At the r²SCAN level, Pt2HfAl [P6_3/mmc] shows an electric field gradient (EFG) Vzz at platinum nuclei of -13.4 ×10²¹ V/m² and a ηQ(Pt) of 0.00. According to r2SCAN shifted to the HSE06 gap, CaNbO3 [P-1] has a direct absorption onset at α = 10 μm⁻¹ of 2.51 eV and a direct absorption coefficient at 589 nm of 7.3 per μm. According to r2SCAN+rVV10, a neutral Sb vacancy in BaAgSb [P63/mmc] (Sb-rich) (remark: ends as Ag on Sb's site beside a vacancy of Ag) has a formation energy E_f of 2.9 eV. According to r²SCAN, Cs2LiMn(CN)6 [C2/m] has a n(N 2p) per atom summed over filled states of 3.6 and a mean energy of the filled nitrogen 2p states measured from the valence band edge of -3.79 eV. According to r2SCAN+SOC, MoFe2Pt9 [P4/mmm] has a magnetic anisotropy energy density of 0.29 MJ/m³ and a magnetic anisotropy energy (MAE) of 0.16 meV per magnetic atom. According to r2SCAN+rVV10 with HSE06 band edges, P4/mmm K2PtCl4(111) on P4/nmm BiOBr(001) (remark: this method missed its lab check) has a conduction band discontinuity ΔEc (positive if higher in K2PtCl4) of 1.89 eV. According to GW (G₀W₀@r2SCAN), La2HfO5 [C2/c] has a computed VBM–CBM gap of 5.2 eV. According to r2SCAN with HSE06 band edges, Cl on O's site in RbLuO2 [R-3m] (in the growth that favours it most) (remark: further charges may be stable) has a charge-state +1 formation energy (EF at the VB maximum) of -0.64 eV. According to r2SCAN+SOC, NiPd3 [Pnnm] has a magnetic anisotropy energy density of 0.43 MJ/m³, a magnetic anisotropy energy (MAE) of 0.15 meV per magnetic atom, an anisotropy field of 2.6 T, a magnetic hardness parameter κ of 1.78 and an upper limit of the energy product of 34 kJ/m³. According to r²SCAN, RhAuZn6 [Fmmm] has an electric field gradient (EFG) Vzz at gold nuclei of -19.6 ×10²¹ V/m², a ηQ(Au) of 0.37, an unsigned quadrupole coupling constant (QCC) of Au of 259 MHz and a highest zero-field quadrupole resonance frequency of the Au nuclei of 133 MHz. At the r2SCAN+U level, BiCoF6 [P-1] shows an electric field gradient (EFG) Vzz at bismuth nuclei of 4.95 ×10²¹ V/m², a ηQ(Bi) of 0.86, an unsigned quadrupole coupling constant (QCC) of Bi of 50.5 MHz and a highest zero-field quadrupole resonance frequency of the Bi nuclei of 7.89 MHz. According to r²SCAN, CrNi3Rh2 [C2/m] has a DOS(EF) of 1.23 per eV per atom. According to r2SCAN+rVV10, RbCe2Se6 [Immm] has a DOS at the Fermi level of 0.70 per eV per atom and a bare Sommerfeld coefficient of 14.94 mJ/(mol K²). According to r²SCAN, LaRuIrP2 [P4/nmm] has an electric field gradient (EFG) Vzz at ruthenium nuclei of 0.74 ×10²¹ V/m². According to r2SCAN+rVV10, Ga2BiSb [I-42d] has a DOS at the Fermi level (SOC included) of 0.016 per eV per atom. According to r2SCAN+SOC, TiTa2VC4 [P2/m] has a mL(V) with the spin axis along [0.10 0 1] of 0.001 μB.